Calculated properties

formula	symmetry	functional	result
FeOTe	Pmma	r²SCAN+rVV10	closest Fe–O contact distance 1.95 Å; closest Fe–Te contact distance 2.90 Å
Sr2AlO4	I4/mmm	r²SCAN	Al quadrupolar coupling constant C_Q (absolute value) 1.38 MHz; highest pure quadrupole resonance frequency of aluminum 0.413 MHz
Cs2SiSe4	C2/m	HSE	calculated minimum vertical gap between the valence and conduction bands 2.90 eV; calculated band gap with SOC 2.86 eV
CuPtCa4	C2/c	r²SCAN	ΔE_f -0.40 eV/atom
Zn4CuSr2Ge3	P-4m2	r²SCAN	Cu quadrupolar coupling constant C_Q (absolute value) 6.06 MHz; highest pure quadrupole resonance frequency of copper 3.03 MHz
Ti3MnRu2Al3	P-62m	r²SCAN	shear modulus μ 64.7 GPa; modulus of elasticity 172 GPa; Poisson's ratio 0.33; calculated density 6.11 g/cm^3; bulk modulus (K) 170 GPa; universal anisotropy index A^U 0.12
CsPtS2	Cmcm	r²SCAN+rVV10	electric field gradient (EFG) V_zz at cesium nuclei -5.43 ×10²¹ V/m²; Cs quadrupolar asymmetry parameter η_Q 0.20; Cs quadrupolar coupling constant C_Q (absolute value) 0.450 MHz; highest pure quadrupole resonance frequency of cesium 0.096 MHz; electric field gradient (EFG) V_zz at sulfur nuclei 3.81 ×10²¹ V/m²; S quadrupolar asymmetry parameter η_Q 0.02
LaNiAl2	Cmcm	r²SCAN	reflectance at a wavelength of 450 nm 51 %; reflectance at a wavelength of 550 nm 53 %; reflectance at a wavelength of 633 nm 56 %; reflectance at a wavelength of 650 nm 56 %